{"formula": "BN", "sg": "F-43m, cubic", "case": "B antisite on the N site, charge -1, spin 1/2, about C3v symmetry, nucleus: B with 3 N at 1.55 Å and 1 B at 1.73 Å, 1.73 Å from the atom with the most spin", "xc": "HSE06", "remark": "in a test radical the isotropic part was over 25% off the all-electron value", "isotropic ¹¹B hyperfine coupling a [MHz]": 176, "axial ¹¹B hyperfine coupling b (A∥ = a + 2b) [MHz]": 29.6}